First-principles data

1. Sr2Ca2Ag (space group I4/mmm): DFT (r2SCAN) total magnetic moment per atom 0.00 μB per atom
2. KTaF6 (potassium hexafluorotantalate) (space group R-3): hybrid DFT (HSE06) total magnetic moment per atom 0.00 μB per atom
3. Hf3Ta2N3 (space group I4/mmm): DFT-PBE total magnetic moment per atom 0.00 μB per atom
4. perovskite SrOsO3 (space group Pnma): DFT (r2SCAN) total magnetic moment per atom 0.40 μB per atom